DFT results

| Formula | Space group | Case | Functional | Result |
|---|---|---|---|---|
| tetragonal NbTi$_4$N$_5$ | I4/m, no. 87 | -3% biaxial strain in the (001) plane | GFN1-xTB (tight binding) | strain-induced change in total energy 23.55 meV per atom; ⟨σ$_∥$⟩ (tension positive) -15.93 GPa |
| CoNi3Al4 | P4/mmm | +1.5% biaxial strain in the (001) plane | DFT (PBEsol) | ε$_⊥$ (normal to the (001) plane) -1.852 % |